AgRu<sub>4</sub>MoNb<sub>2</sub> (space group P4/mmm) by DFT (PBEsol) -> a 4.264 Å, length of lattice vector c 6.623 Å
CuPd<sub>3</sub>Ba<sub>3</sub>, film, in (001) orientation,, about 15 Å thick (on the ordered crystal's own axes) by mBEEF -> work function Φ 2.51 eV
MgLa2IrO6 (space group P21/c) by HSE06 hybrid DFT (remark: doubtful) -> calculated bandgap energy 1.21 eV
Au5Cu (space group P-62m), Li substituting for Au (next to 9 Au and 3 Cu), 1 in 30 by r2SCAN meta-GGA (remark: doubtful: the average over energy may be far from the value at the Fermi level itself, and can even change the other way) -> mean density of states in a window of roughly ±0.4 eV centred on E<sub>F</sub> 0.309 states/eV per atom
ScRbO<sub>2</sub> (space group I-42d), Y-for-Sc substitution, 1 in 8 by DD-PBE0 -> calculated max. energy gap near E<sub>F</sub> 6.351 eV, calculated electronic gap between occupied and empty levels 6.351 eV
Heusler SnPd<sub>2</sub>Sc (space group Fm-3m), (110) face, 11.5 Å film by r2SCAN meta-GGA -> mean NN distance 2.758 Å, height difference between the highest and lowest nuclei in the film 9.379 Å, minimum nearest-neighbour distance 2.692 Å
NiCu<sub>2</sub>AsS<sub>4</sub> (space group I-42m), (100) face, 5.2 Å film by HISS -> calculated bandgap energy 0.00 eV
OsHfAs (space group P-62m), (10-10) face, 22.5 Å film by HSE06 hybrid DFT -> work function Φ 3.91 eV
Mg3Sc2Ru (space group P4/mmm), Ca substituting for Mg (next to 12 Mg), 1 in 27 by HSE06 hybrid DFT -> mean density of states in a window of roughly ±0.4 eV centred on E<sub>F</sub> 0.341 states/eV per atom
Ni<sub>3</sub>Y<sub>2</sub> (space group Cmce) by r²SCAN+rVV10 -> calculated bandgap energy 0.00 eV
Ti<sub>2</sub>SiAsTe<sub>2</sub> (space group P-4m2) by DFT-LDA -> bulk modulus B 58 GPa
CoRhMg<sub>2</sub>Sb<sub>2</sub> (space group C2/c), Sn-for-Sb substitution, 1 in 8 by PBEsol+DMFT -> highest long-lived on-site d-electron moment in the paramagnetic (PM) phase 0.639 μ_B, max. instantaneous d moment 1.447 μ_B
IrSc<sub>6</sub>As<sub>2</sub> (space group P-62m), (10-10) face, 12.6 Å film by HSE12s -> calculated bandgap energy 0.00 eV
La2PdNi4Sb3 (space group P-4m2), neutral Ni-on-Sb antisite (4-fold site), 30-atom cell by r2SCAN meta-GGA -> mean outward relaxation of the nearest neighbours around the defect -0.026 Å, maximum host-atom displacement 0.259 Å
Y3PdIn2Al3 (space group P-62m), (10-10) surface, 18.5 Å film by HISS -> calculated bandgap energy 0.00 eV
RhFeBaAs<sub>2</sub> (space group I-4m2) by SevenNet-0 (machine-learned potential) -> bulk modulus B 56 GPa